Calculated properties

We ran r²SCAN on a neutral Ni interstitial in Co3NiSi8 (I4/mmm) (24-atom cell, from the pure elements) (remark: doubtful: it includes the strain energy of another functional's geometry) and found that its defect formation energy is 0.27 eV.
When a neutral Si vacancy in beta-Si3N4 (P63/m) (42-atom cell, N-rich) is calculated with PBE+D3(BJ) (remark: doubtful: it includes the strain energy of another functional's geometry), the defect formation energy is 8.97 eV.